Calculated properties

1. As4Si2Sr3 (space group No. 15): r²SCAN+rVV10 rms atomic displacement of strontium per Cartesian direction at 0 K 0.045 Å, rms atomic displacement of silicon per Cartesian direction at 0 K 0.049 Å, rms atomic displacement of arsenic per Cartesian direction at 0 K 0.043 Å
2. SrS3 (strontium trisulfide) (space group No. 113): r2SCAN rms atomic displacement of strontium per Cartesian direction at 0 K 0.049 Å, rms atomic displacement of sulfur per Cartesian direction at 0 K 0.056 Å
3. AlAs2KO7 (space group No. 2): r2SCAN rms atomic displacement of potassium per Cartesian direction at 0 K 0.073 Å, rms atomic displacement of aluminum per Cartesian direction at 0 K 0.045 Å, rms atomic displacement of arsenic per Cartesian direction at 0 K 0.035 Å, rms atomic displacement of oxygen per Cartesian direction at 0 K 0.058 Å
4. CsBeCl3 (space group C2/m): r²SCAN+rVV10 rms atomic displacement of cesium per Cartesian direction at 0 K 0.051 Å, rms atomic displacement of beryllium per Cartesian direction at 0 K 0.074 Å, rms atomic displacement of chlorine per Cartesian direction at 0 K 0.066 Å
5. Ba2MnHfO6 (space group Fm-3m): r²SCAN+U rms atomic displacement of barium per Cartesian direction at 0 K 0.033 Å, rms atomic displacement of manganese per Cartesian direction at 0 K 0.033 Å, rms atomic displacement of hafnium per Cartesian direction at 0 K 0.026 Å, rms atomic displacement of oxygen per Cartesian direction at 0 K 0.055 Å
6. Nb3Ni3C (space group Fd-3m): r2SCAN rms atomic displacement of niobium per Cartesian direction at 0 K 0.037 Å, rms atomic displacement of nickel per Cartesian direction at 0 K 0.042 Å, rms atomic displacement of carbon per Cartesian direction at 0 K 0.051 Å
7. Au3FrRb2Sb2 (space group No. 166): r²SCAN+rVV10 rms atomic displacement of francium per Cartesian direction at 0 K 0.046 Å, rms atomic displacement of rubidium per Cartesian direction at 0 K 0.055 Å, rms atomic displacement of gold per Cartesian direction at 0 K 0.048 Å, rms atomic displacement of antimony per Cartesian direction at 0 K 0.043 Å
8. Ce2N2Se (space group No. 164): r2SCAN rms atomic displacement of cerium per Cartesian direction at 0 K 0.031 Å, rms atomic displacement of nitrogen per Cartesian direction at 0 K 0.059 Å, rms atomic displacement of selenium per Cartesian direction at 0 K 0.041 Å
9. Tl2Pt2O7 (space group Fd-3m): r2SCAN rms atomic displacement of thallium per Cartesian direction at 0 K 0.030 Å, rms atomic displacement of platinum per Cartesian direction at 0 K 0.023 Å, rms atomic displacement of oxygen per Cartesian direction at 0 K 0.051 Å
10. AuClF3P (space group No. 62): r²SCAN+rVV10 rms atomic displacement of gold per Cartesian direction at 0 K 0.044 Å, rms atomic displacement of phosphorus per Cartesian direction at 0 K 0.053 Å, rms atomic displacement of chlorine per Cartesian direction at 0 K 0.067 Å, rms atomic displacement of fluorine per Cartesian direction at 0 K 0.075 Å
11. Cs2MoSe4 (space group No. 62): r²SCAN+rVV10 rms atomic displacement of cesium per Cartesian direction at 0 K 0.051 Å, rms atomic displacement of molybdenum per Cartesian direction at 0 K 0.040 Å, rms atomic displacement of selenium per Cartesian direction at 0 K 0.055 Å
12. ordered Mg0.5Zn0.5Se (space group No. 160): r²SCAN+rVV10 rms atomic displacement of magnesium per Cartesian direction at 0 K 0.060 Å, rms atomic displacement of zinc per Cartesian direction at 0 K 0.050 Å, rms atomic displacement of selenium per Cartesian direction at 0 K 0.045 Å